{"compound": "gas-phase reaction BCl2(OH) → BCl(OH) + Cl", "method": "CCSD(T)//PBE0-D3(BJ)", "remark": "not checked against measurements", "reaction enthalpy for bond cleavage at 298 K [kJ/mol]": 495.1}
{"compound": "gas-phase reaction TiCl4(CO) → TiCl4 + CO", "method": "r2SCAN-D4//PBE0-D3(BJ)", "remark": "not checked against measurements", "reaction enthalpy for bond cleavage at 298 K [kJ/mol]": 4.9}
{"compound": "gas-phase reaction TaF5(py) → TaF5 + pyridine", "system": "py: pyridine", "method": "r2SCAN-D4//PBE0-D3(BJ)", "remark": "not checked against measurements", "reaction enthalpy for bond cleavage at 298 K [kJ/mol]": 134.5}
{"compound": "gas-phase reaction Te(tBu)2 → Te(tBu) + tBu", "method": "ωB97M-V//PBE0-D3(BJ)", "remark": "spin-orbit coupling is treated only roughly", "reaction enthalpy for bond cleavage at 298 K [kJ/mol]": 187.0, "reaction Gibbs free energy at 298 K and 1 bar [kJ/mol]": 127, "reaction Gibbs free energy at 500 K and 1 bar [kJ/mol]": 85, "reaction Gibbs free energy at 700 K and 1 bar [kJ/mol]": 44}
{"compound": "gas-phase reaction Ru(dmpd)2 → Ru(dmpd) + dmpd", "system": "dmpd: 2,4-dimethylpentadienyl", "method": "ωB97M(2)//PBE0-D3(BJ)", "remark": "not checked against measurements; far from the other functionals", "reaction enthalpy for bond cleavage at 298 K [kJ/mol]": 521.7}
{"compound": "gas-phase reaction AsCl2(NH2) → AsCl2 + NH2", "method": "CCSD(T)//PBE0-D3(BJ)", "remark": "not checked against measurements", "reaction enthalpy for bond cleavage at 298 K [kJ/mol]": 287.4}
{"compound": "gas-phase reaction NiCl2(cod) → NiCl(cod) + Cl", "system": "cod: 1,5-cyclooctadiene", "method": "ωB97M-V//PBE0-D3(BJ)", "remark": "unsure, as CCSD(T) disagrees; a ground state's spin is unsure", "reaction enthalpy for bond cleavage at 298 K [kJ/mol]": 265.8, "reaction Gibbs free energy at 298 K and 1 bar [kJ/mol]": 226, "reaction Gibbs free energy at 500 K and 1 bar [kJ/mol]": 199, "reaction Gibbs free energy at 700 K and 1 bar [kJ/mol]": 172}
{"compound": "gas-phase reaction TiCpBr3 → TiCpBr2 + Br", "method": "ωB97M(2)//PBE0-D3(BJ)", "reaction enthalpy for bond cleavage at 298 K [kJ/mol]": 301.8}
{"compound": "gas-phase reaction ScCp2(NMe2) → ScCp2 + NMe2", "method": "ωB97M(2)//PBE0-D3(BJ)", "remark": "not checked against measurements", "reaction enthalpy for bond cleavage at 298 K [kJ/mol]": 332.5}
{"compound": "the gas-phase reaction BiCl2(NH2) → BiCl2 + NH2", "method": "PBE0-D3(BJ)", "remark": "not checked against measurements", "reaction enthalpy for bond cleavage at 298 K [kJ/mol]": 230.4, "ΔS_rxn at 298 K and 1 bar [J/(mol K)]": 148}
{"compound": "gas-phase reaction Rh(iPr-amd)(chd) → Rh(iPr-amd) + chd", "system": "chd: 1,3-cyclohexadiene, iPr-amd: N,N'-diisopropylacetamidinato", "method": "CCSD(T)//PBE0-D3(BJ)", "remark": "not checked against measurements; a ground state's spin is unsure", "reaction enthalpy for bond cleavage at 298 K [kJ/mol]": 338.6}
{"compound": "gas-phase reaction Si(NMe2)4 → Si(NMe2)3 + NMe2", "method": "ωB97M-V//PBE0-D3(BJ)", "remark": "not checked against measurements", "reaction enthalpy for bond cleavage at 298 K [kJ/mol]": 422.7, "reaction Gibbs free energy at 298 K and 1 bar [kJ/mol]": 355, "reaction Gibbs free energy at 500 K and 1 bar [kJ/mol]": 309, "reaction Gibbs free energy at 700 K and 1 bar [kJ/mol]": 265}
{"compound": "the gas-phase reaction AlH3(NEtMe2) → AlH3 + NEtMe2", "method": "ωB97M-V//PBE0-D3(BJ)", "remark": "this method missed its lab check", "reaction enthalpy for bond cleavage at 298 K [kJ/mol]": 134.0, "reaction Gibbs free energy at 298 K and 1 bar [kJ/mol]": 88, "reaction Gibbs free energy at 500 K and 1 bar [kJ/mol]": 57, "reaction Gibbs free energy at 700 K and 1 bar [kJ/mol]": 26}
{"compound": "gas-phase reaction AgCl(OH2) → AgCl + H2O", "method": "CCSD(T)//PBE0-D3(BJ)", "remark": "not checked against measurements", "reaction enthalpy for bond cleavage at 298 K [kJ/mol]": 75.3}
{"compound": "gas-phase reaction RhBr → Rh + Br", "method": "r2SCAN-D4//PBE0-D3(BJ)", "remark": "not checked against measurements; spin-orbit coupling is treated only roughly; a ground state's spin is unsure; the program warned about an electronic state", "reaction enthalpy for bond cleavage at 298 K [kJ/mol]": 345.4}
{"compound": "the gas-phase reaction AlMe2(NHtBu) → AlMe2 + NHtBu", "method": "r2SCAN-D4//PBE0-D3(BJ)", "remark": "not checked against measurements", "reaction enthalpy for bond cleavage at 298 K [kJ/mol]": 399.8}
{"compound": "the gas-phase reaction CoCp(chd) → CoCp + chd", "system": "chd: 1,3-cyclohexadiene", "method": "ωB97M-V//PBE0-D3(BJ)", "remark": "not checked against measurements; unsure, as CCSD(T) disagrees", "reaction enthalpy for bond cleavage at 298 K [kJ/mol]": 217.3, "reaction Gibbs free energy at 298 K and 1 bar [kJ/mol]": 160, "reaction Gibbs free energy at 500 K and 1 bar [kJ/mol]": 120, "reaction Gibbs free energy at 700 K and 1 bar [kJ/mol]": 80}
{"compound": "gas-phase reaction CoCp(CO)(PF3) → CoCp(CO) + PF3", "method": "CCSD(T)//PBE0-D3(BJ)", "remark": "a large T1 diagnostic", "reaction enthalpy for bond cleavage at 298 K [kJ/mol]": 175.5}
{"compound": "gas-phase reaction Sn(allyl)Cl3 → SnCl3 + allyl", "method": "ωB97M-V//PBE0-D3(BJ)", "remark": "not checked against measurements", "reaction enthalpy for bond cleavage at 298 K [kJ/mol]": 216.5, "reaction Gibbs free energy at 298 K and 1 bar [kJ/mol]": 168, "reaction Gibbs free energy at 500 K and 1 bar [kJ/mol]": 133, "reaction Gibbs free energy at 700 K and 1 bar [kJ/mol]": 97}
{"compound": "the gas-phase reaction ZnCl(OH) → ZnCl + OH", "method": "CCSD(T)//PBE0-D3(BJ)", "remark": "not checked against measurements", "reaction enthalpy for bond cleavage at 298 K [kJ/mol]": 416.7}
{"compound": "gas-phase reaction LaCl3(PMe3) → LaCl3 + PMe3", "method": "CCSD(T)//PBE0-D3(BJ)", "remark": "not checked against measurements", "reaction enthalpy for bond cleavage at 298 K [kJ/mol]": 118.2}
{"compound": "gas-phase reaction La(NEtMe)3 → La(NEtMe)2 + NEtMe", "method": "PBE0-D3(BJ)", "remark": "not checked against measurements", "reaction enthalpy for bond cleavage at 298 K [kJ/mol]": 319.1, "ΔS_rxn at 298 K and 1 bar [J/(mol K)]": 200}
{"compound": "gas-phase reaction WMe5 → WMe4 + Me", "method": "ωB97M(2)//PBE0-D3(BJ)", "reaction enthalpy for bond cleavage at 298 K [kJ/mol]": 183.8}
{"compound": "the gas-phase reaction AuCl(NCMe) → AuCl + MeCN", "system": "NCMe: acetonitrile", "method": "PBE0-D3(BJ)", "remark": "this method missed its lab check", "reaction enthalpy for bond cleavage at 298 K [kJ/mol]": 183.6, "ΔS_rxn at 298 K and 1 bar [J/(mol K)]": 151}
{"compound": "gas-phase reaction TiCl3(NEt2) → TiCl3 + NEt2", "method": "PBE0-D3(BJ)", "remark": "not checked against measurements", "reaction enthalpy for bond cleavage at 298 K [kJ/mol]": 289.1, "ΔS_rxn at 298 K and 1 bar [J/(mol K)]": 182}
{"compound": "gas-phase reaction Cu(OH) → Cu + OH", "method": "PBE0-D3(BJ)", "remark": "not checked against measurements", "reaction enthalpy for bond cleavage at 298 K [kJ/mol]": 290.5, "ΔS_rxn at 298 K and 1 bar [J/(mol K)]": 105}
{"compound": "the gas-phase reaction GaEt3(py) → GaEt3 + pyridine", "system": "py: pyridine", "method": "PBE0-D3(BJ)", "remark": "this method missed its lab check", "reaction enthalpy for bond cleavage at 298 K [kJ/mol]": 78.5, "ΔS_rxn at 298 K and 1 bar [J/(mol K)]": 164}
{"compound": "the gas-phase reaction Ir(iPr-amd)(C2H4)2 → Ir(C2H4)2 + iPr-amd", "system": "iPr-amd: N,N'-diisopropylacetamidinato", "method": "ωB97M-V//PBE0-D3(BJ)", "remark": "not checked against measurements; unsure, as CCSD(T) disagrees", "reaction enthalpy for bond cleavage at 298 K [kJ/mol]": 326.5, "reaction Gibbs free energy at 298 K and 1 bar [kJ/mol]": 261, "reaction Gibbs free energy at 500 K and 1 bar [kJ/mol]": 215, "reaction Gibbs free energy at 700 K and 1 bar [kJ/mol]": 170}
{"compound": "the gas-phase reaction NFCl2 → NFCl + Cl", "method": "ωB97M-V//PBE0-D3(BJ)", "remark": "not checked against measurements", "reaction enthalpy for bond cleavage at 298 K [kJ/mol]": 151.1, "reaction Gibbs free energy at 298 K and 1 bar [kJ/mol]": 110, "reaction Gibbs free energy at 500 K and 1 bar [kJ/mol]": 82, "reaction Gibbs free energy at 700 K and 1 bar [kJ/mol]": 54}
{"compound": "gas-phase reaction Fe(OAc)2 → Fe(OAc) + OAc", "method": "r2SCAN-D4//PBE0-D3(BJ)", "remark": "not checked against measurements; the functionals disagree widely; a ground state's spin is unsure", "reaction enthalpy for bond cleavage at 298 K [kJ/mol]": 437.4}
{"compound": "gas-phase reaction As(SiH3)Cl2 → AsCl2 + SiH3", "method": "CCSD(T)//PBE0-D3(BJ)", "reaction enthalpy for bond cleavage at 298 K [kJ/mol]": 236.8}
{"compound": "gas-phase reaction ScF → Sc + F", "method": "r2SCAN-D4//PBE0-D3(BJ)", "remark": "not checked against measurements; a ground state's spin is unsure", "reaction enthalpy for bond cleavage at 298 K [kJ/mol]": 632.5}